Computed values

Within HSE06-D3(BJ)//r2SCAN+rVV10, the reaction O-H* + Al(iBu)3 → O-Al(iBu)2* + isobutane (Al(iBu)3 = triisobutylaluminium) on a-SiO<sub>2</sub> slab with 4.1 surface OH per nm² (1.45 nm² supercell) (remark: r2SCAN+rVV10 missed its lab check on barriers; one patch of a glass that a learned potential made; the adsorbed and transition states count from slightly different forms of the surface; the reference surface relaxed to a lower form; the slab has a lower form) is found to have a reaction barrier from the adsorbed state of 0.45 eV.